{"formula": "Sr2ZnTeO6(110) slab", "sg": "C2/m, No. 12", "case": "terminated by a half layer of Zn, with O beneath, from the bulk band edges", "xc": "HSE06", "ionization energy [eV]": 6.2}
{"formula": "Sr2SnS4", "sg": "Ama2", "case": "(010) surface, ending in half a plane of Sr over S, from the bulk band edges", "xc": "r2SCAN+rVV10", "ionization energy [eV]": 5.0}
{"formula": "Ba3In4O9", "sg": "R32", "case": "(02-27) surface, ending in Ba2In2O4 (out of Ba3In4O7) over O, from the bulk band edges", "xc": "r²SCAN", "ionization energy [eV]": 4.9}
{"formula": "Ba6ZrO8 (barium zirconium oxide)", "sg": "Fm-3m, No. 225", "case": "(111) facet, terminated by a half layer of Ba, with O beneath, from the bulk band edges", "xc": "HSE06", "ionization energy [eV]": 2.6}
{"formula": "PdSe2O5(310) slab", "sg": "C2/c, No. 15", "case": "terminated by Se (out of SeO2), with 2 O, O, 2 O (out of SeO2) and Pd2Se2 beneath, from the bulk band edges", "xc": "HSE06", "ionization energy [eV]": 6.4}
{"formula": "Rb3BAs2", "sg": "C2/c", "case": "(001) surface, ending in Rb over As, from the bulk band edges", "xc": "r2SCAN+rVV10", "ionization energy [eV]": 2.4}
{"formula": "GaTi2V2Se8", "sg": "Imm2", "case": "(001) surface, ending in 2 Se over 2 Se and 2 V, from the bulk band edges", "xc": "HSE06", "ionization energy [eV]": 6.2}
{"formula": "NaVSi2O6(11-1) slab", "sg": "C2/c, No. 15", "case": "NaO-terminated, with Si beneath, from the bulk band edges", "xc": "HSE06", "ionization energy [eV]": 6.6}
{"formula": "Ag2NiGaF7", "sg": "Imma", "case": "(001) surface, ending in F over 2 F, from the bulk band edges", "xc": "r2SCAN+U", "ionization energy [eV]": 6.8}
{"formula": "Ca4Sb2S(110) slab", "sg": "I-42d, No. 122", "case": "terminated by Ca (out of CaSb), with Ca, Sb (out of CaSb) and S beneath, from the bulk band edges", "xc": "HSE06", "ionization energy [eV]": 2.6}
{"formula": "BaZn(CN2)2(001) slab", "sg": "Pbca, No. 61", "case": "N-terminated, with C beneath, from the bulk band edges", "xc": "r²SCAN", "ionization energy [eV]": 6.2}
{"formula": "ZrSe3", "sg": "P21/m", "case": "(100) surface, ending in Se over Se and Zr, from the bulk band edges", "xc": "r2SCAN+rVV10", "ionization energy [eV]": 5.2}
{"formula": "Zn2SnGeP4(001) slab", "sg": "I-4, No. 82", "case": "terminated by a half layer of P, with ZnGe beneath, from the bulk band edges", "xc": "r²SCAN", "ionization energy [eV]": 5.6}
{"formula": "PbZrO3 (lead zirconium oxide)", "sg": "I4/mcm, No. 140", "case": "(110) facet, O-terminated, with Zr2O2 beneath, from the bulk band edges", "xc": "r²SCAN", "ionization energy [eV]": 5.1}
{"formula": "MnOF2(100) slab", "sg": "P2_1/c, No. 14", "case": "O-terminated, with O beneath, from the bulk band edges", "xc": "r²SCAN", "ionization energy [eV]": 6.5}
{"formula": "Co(C4H6N8)(N3)2", "sg": "P-1", "case": "(010) surface, ending in 3 N (out of CH2N4) over Co, 2 N, CH2N4 and N, from the bulk band edges", "xc": "r2SCAN+rVV10", "ionization energy [eV]": 5.7}
{"formula": "Nd2US5 (neodymium uranium sulfide)", "sg": "Pnma, No. 62", "case": "(001) facet, S-terminated, with 3 S beneath, from the bulk band edges", "xc": "r²SCAN", "remark": "4f levels left out", "ionization energy [eV]": 5.2}
{"formula": "SrTa2V2O11 (strontium tantalum vanadium oxide)", "sg": "Cm, No. 8", "case": "(001) facet, terminated by a half layer of SrO2, with V and 2 O beneath, from the bulk band edges", "xc": "r²SCAN", "ionization energy [eV]": 6.2}
{"formula": "tetragonal double perovskite Sr2CdWO6(112) slab", "case": "terminated by 2 O, with O beneath, from the bulk band edges", "xc": "HSE06", "ionization energy [eV]": 7.1}
{"formula": "CsAg3Se2 (cesium silver selenide)", "sg": "C2/m, No. 12", "case": "(010) facet, CsAg3Se2-terminated, with CsAg3Se2 beneath, from the bulk band edges", "xc": "HSE06", "ionization energy [eV]": 4.6}
{"formula": "rock-salt CdS(111) slab", "case": "terminated by a half layer of S, with Cd beneath, from the bulk band edges", "xc": "HSE06", "ionization energy [eV]": 7.1, "experiment": "CdS (phase not stated): ionisation energy = 7.26 eV (photothreshold)"}
{"formula": "chalcopyrite AgInSe2(102) slab", "case": "AgInSe2-terminated, with AgInSe2 beneath, from the bulk band edges", "xc": "HSE06", "ionization energy [eV]": 6.0}
{"formula": "Ba2SrCaSe4", "sg": "P2/m", "case": "(10-1) surface, ending in Se over BaSr, from the bulk band edges", "xc": "r2SCAN+rVV10", "ionization energy [eV]": 4.5}
{"formula": "ScGaO3 (scandium gallium oxide)", "sg": "P6_3cm, No. 185", "case": "(10-10) facet, O-terminated, with ScGaO, O and ScGaO3 beneath, from the bulk band edges", "xc": "r²SCAN", "ionization energy [eV]": 6.4}
{"formula": "NiPSe3(131) slab", "sg": "C2/m, No. 12", "case": "P-terminated, with Ni2Se6 beneath, from the bulk band edges", "xc": "r2SCAN+rVV10", "ionization energy [eV]": 5.7}
{"formula": "Ba8Hf3Sb4O24", "sg": "I4/mmm", "case": "(112) surface, ending in half a plane of Sb over Ba4O12, from the bulk band edges", "xc": "HSE06", "ionization energy [eV]": 5.9}
{"formula": "CsCuUSe3 (cesium copper uranium selenide)", "sg": "Cmcm, No. 63", "case": "(010) facet, Cs-terminated, with 2 Se beneath, from the bulk band edges", "xc": "r2SCAN+rVV10", "ionization energy [eV]": 2.2}
{"formula": "Ca3CuIrO6 (calcium copper iridium oxide)", "sg": "C2/c, No. 15", "case": "(110) facet, O-terminated, with Ca beneath, from the bulk band edges", "xc": "HSE06", "ionization energy [eV]": 4.6}
{"formula": "ordered AlSb0.75As0.25(210) slab", "sg": "P-43m, No. 215", "case": "terminated by a half layer of SbAs, with Al beneath, from the bulk band edges", "xc": "HSE06", "ionization energy [eV]": 5.5}
{"formula": "Ba2Mg(BO3)2(01-18) slab", "sg": "R-3m, No. 166", "case": "terminated by 2 O, with B beneath, from the bulk band edges", "xc": "r²SCAN", "ionization energy [eV]": 4.8}
{"formula": "NaReO4", "sg": "I41/a", "case": "(112) surface, ending in O over O, O and O, from the bulk band edges", "xc": "HSE06", "ionization energy [eV]": 9.2}
{"formula": "LiCaUF8", "sg": "I-4", "case": "(101) surface, ending in F over F and CaF, from the bulk band edges", "xc": "r2SCAN+U", "ionization energy [eV]": 7.2}